Compound & Symmetry & Functional & Mean atomic volume [A^3/atom] \\
\hline
Fe$_{3}$CoB$_{2}$ & Fmm2, No. 42 & r²SCAN & 9.0 \\
dysprosium metaborate & P1, No. 1 & r2SCAN+rVV10 & 10.9 \\
RbSb$_{2}$O$_{3}$Br & Fmm2, No. 42 & r²SCAN & 25.2 \\
V$_{6}$GaSi & Pm$\bar{3}$, No. 200 & GGA-PBE & 13.3 \\
In$_{2}$Nb$_{3}$Tc$_{3}$Te$_{6}$ & P$\bar{6}$, No. 174 & r2SCAN+rVV10 & 25.4 \\
LiLaTe$_{2}$ & P3m1, No. 156 & GGA-PBE & 35.0 \\
Ni5Zn3Al2 & P4/mmm & r²SCAN & 11.6 \\
potassium trichlorostannate & P2$_{1}$/m, No. 11 & r2SCAN+rVV10 & 29.7 \\
CsMn$_{2}$Cd$_{2}$As$_{3}$ & P6$_{3}$/mmc, No. 194 & r2SCAN+rVV10 & 25.7 \\
CaNi$_{6}$ & I4/mmm, No. 139 & r²SCAN & 12.6 \\
AlHSe & C2/m & r2SCAN+rVV10 & 16.9 \\
RbHfOF$_{3}$ & P2$_{1}$/m, No. 11 & r²SCAN & 13.2 \\